Computed values

Al2PBi (R3m), under biaxial strain of +1.5% in the (11-20) plane by DFT-PBE -> density of states within about 0.2 eV of the Fermi level 0.063 states/eV per atom, energy relative to the unstrained cell 4.049 meV/atom, mean in-plane stress, positive in tension 1.601 GPa
NbW (P21/m) by DFT-PBE -> density of states within about 0.2 eV of the Fermi level 0.675 states/eV per atom
PtAu (P4/mmm), under biaxial strain of +0.5% in the (110) plane by revPBE -> density of states within about 0.2 eV of the Fermi level 0.813 states/eV per atom, mean Fermi velocity 4.808 10⁵ m/s, energy relative to the unstrained cell 0.152 meV/atom, mean in-plane stress, positive in tension 0.458 GPa
Ta3Ti (Cmmm) by DFT-r2SCAN -> density of states within about 0.2 eV of the Fermi level 1.534 states/eV per atom, mean Fermi velocity 3.478 10⁵ m/s
SnGe (P3m1), on the lattice of InSn by DFT-PBE (remark: doubtful) -> density of states within about 0.2 eV of the Fermi level 0.582 states/eV per atom, mean Fermi velocity 7.624 10⁵ m/s
NbNiAl2 (I-4m2) by revTPSS -> density of states within about 0.2 eV of the Fermi level 0.851 states/eV per atom, mean Fermi velocity 2.905 10⁵ m/s
Si3C (R3m), under uniaxial strain of -3% in the [1-100] direction by DFT-PBE -> density of states within about 0.2 eV of the Fermi level 0.211 states/eV per atom, mean Fermi velocity 7.484 10⁵ m/s, energy relative to the unstrained cell 4.073 meV/atom, uniaxial stress, positive in tension -2.374 GPa
HfNb2VC4 (R3m) by DFT-r2SCAN -> density of states within about 0.2 eV of the Fermi level 0.395 states/eV per atom
Ag (Fm-3m), at 4.5 GPa by DFT (LDA) -> density of states within about 0.2 eV of the Fermi level 0.257 states/eV per atom, mean Fermi velocity 14.34 10⁵ m/s, Drude plasma energy (mean over directions) 9.355 eV, resistivity times mean free path, ρλ (mean over directions) 8.161 10⁻¹⁶ Ω m²; vs experiment: Ag (Fm-3m) at ambient pressure: plasma energy 9.17 eV (Drude fit to measured dielectric function)
CrTiCN (P4/mmm) by DFT-PBEsol (remark: not the ground state) -> density of states within about 0.2 eV of the Fermi level 0.625 states/eV per atom, mean Fermi velocity 3.385 10⁵ m/s, spin polarisation near the Fermi level 46.38 %, largest spin moment on one atom 1.617 μB
InSn (Cmme) by DFT-PBEsol -> density of states within about 0.2 eV of the Fermi level 0.469 states/eV per atom, mean Fermi velocity 10.11 10⁵ m/s
TaNb2 (Fmmm), under biaxial strain of -2.4% in the (001) plane by DFT-PBE -> density of states within about 0.2 eV of the Fermi level 1.461 states/eV per atom, mean Fermi velocity 4.587 10⁵ m/s, energy relative to the unstrained cell 14.27 meV/atom, mean in-plane stress, positive in tension -5.240 GPa